AuScBa₂S₆ [Fm3̄m]; HSE06 hybrid DFT; computed bandgap: 0.0 eV
TiRh7 [Fm-3m], +2% biaxial strain in the (110) plane; DFT-LDA; computed bandgap: 0.0 eV